First-principles data

[transition-state theory on HSE06-D3(BJ)//r²SCAN+rVV10] otherwise Cl-passivated Si(001)-(2 × 1) surface, reaction SiH3Cl(g) → SiH2Cl* + H* (dissociative adsorption) at the two atoms of one dimer (bare Si and bare Si), calculated in a cell of 2.36 square nanometers (remark: r2SCAN+rVV10 missed its lab check on barriers): common logarithm of the reaction rate in s⁻¹ per open site under 1 Torr of reactant gas at 800 °C = 4.5, common logarithm of the reaction rate in s⁻¹ per open site under 1 Torr of reactant gas at 1000 °C = 4.2, log10(k_f/s⁻¹) at 400 °C starting from the adsorbed pre-reaction complex = 11.3, log10(k_f/s⁻¹) at 600 °C starting from the adsorbed pre-reaction complex = 11.6, log10(k_f/s⁻¹) at 800 °C starting from the adsorbed pre-reaction complex = 11.8, log10(k_f/s⁻¹) at 1000 °C starting from the adsorbed pre-reaction complex = 11.9